At the PET-OMat-S (machine-learned potential) level, orthorhombic ordered Sn<sub>0.5</sub>SiGe<sub>1.5</sub>C in Pmm2 (remark: doubtful: the cell and its end members may not have kept one structure) shows an energy of mixing from SnSi5C2 and SnGe5C2 in the Pmm2 structure of 18.66 meV/atom.